1. Rh₃Pd₃AsTe₂ (space group P6̄2m, No. 189): DFT (PBE) ΔH_f -0.30 eV per atom
2. RbCl₅ (space group I4/mmm, No. 139): HSE06 hybrid DFT theoretical bandgap 3.87 eV
3. PdTe₃Se₂ (space group P3̄m1, No. 164): r2SCAN+rVV10, from the optical spectrum free-carrier plasma frequency ω_p 4.79 eV
4. Li₆Rh₇Al₁₆ (space group Fm3̄m, No. 225): r2SCAN meta-GGA energy above the convex hull of competing phases -2 meV atom⁻¹, DOS at E_F 0.34 per eV per atom
5. SrInON (space group P6₃mc, No. 186): r2SCAN meta-GGA magnetic moment per atom 0.00 μ_B/atom
6. MoP₃ (space group P2₁/m, No. 11): r2SCAN meta-GGA crystal density 4.75 g cm⁻³, cohesive energy of the solid 4.26 eV per atom, DOS at E_F 0.337 per eV per atom
7. TlInSe₂ (space group P6₃/mmc, No. 194), temperature: 600, carriers: electrons, doping: 19: r2SCAN's bands with HSE06's correction to the gap (with spin-orbit coupling) theoretical band gap in the presence of spin-orbit coupling 0.79 eV [experiment: TlInSe2 (I4/mcm): band gap 1.1 eV]
8. Pt2InAs (space group P-6m2): DFT (PBEsol) theoretical bandgap 0.00 eV
9. Li₄Si₂H (space group Cmmm, No. 65): r2SCAN, harmonic lowest Γ-point optical phonon frequency (r2SCAN, negative if imaginary) 154 cm-1, r2SCAN maximum zone-center phonon frequency without the nonanalytic correction 1058 cm-1, minimum r2SCAN phonon frequency at cell-doubling zone-boundary points (negative if imaginary) -60 cm-1, r2SCAN most negative phonon frequency (0 if no imaginary modes) -60 cm-1, upper limit of the r2SCAN phonon spectrum 1084 cm-1
10. LiLuMgN₂ (space group P3m1, No. 156): r2SCAN meta-GGA electronic dielectric permittivity ε_el (r2SCAN meta-GGA) 6.11
11. Cd(NH₃)I (space group C2/m, No. 12): HSE06+D3 theoretical direct band gap 3.15 eV, crystal density 3.52 g cm⁻³, energy above the convex hull of competing phases 68 meV atom⁻¹
12. LaPd₂Al₃ (space group P6/mmm, No. 191): r2SCAN meta-GGA magnetic moment per atom 0.00 μ_B/atom